Simulation summary

We ran HSE06 hybrid DFT on the (Li(i)–Mg(Si)) defect complex in quartz (silica) in P3221 (+1 charge state, S = 1, near-C2 symmetry) (remark: the ground state is unsure) and found that its total spin population on the Li atoms is 0.00 electrons, its total spin population on the Mg atoms is 0.00 electrons, its total spin population on the O atoms is 2.03 electrons and its total spin population on the Si atoms is -0.03 electrons.
When the (N(O)–Li(Mg)) defect complex in rock-salt magnesium oxide (spin-1/2 center with charge +1 and roughly C1 symmetry) is calculated with DD-PBE0 on HSE06 geometries (remark: this charge is never the stable one), the total spin population on the Li atoms is 0.00 electrons, the total spin population on the Mg atoms is 0.06 electrons, the total spin population on the N atoms is 0.74 electrons and the total spin population on the O atoms is 0.21 electrons.